{"compound": "[VO(NH3)(OH)(H2O)3]+ (solvent: water)", "system": "distorted octahedron, spin multiplicity 2", "method": "ωB97M-V/SMD//B3LYP-D4 with no outer waters", "intrinsic atomic orbital charge on V [e]": 1.41, "intrinsic atomic orbital charge on the ammonia ligand [e]": 0.26, "mean intrinsic atomic orbital charge per water ligand [e]": 0.15, "intrinsic atomic orbital charge on the oxo ligand [e]": -0.58, "intrinsic atomic orbital charge on the hydroxide ligand [e]": -0.52, "intrinsic atomic orbital charge on the most positive H [e]": 0.442}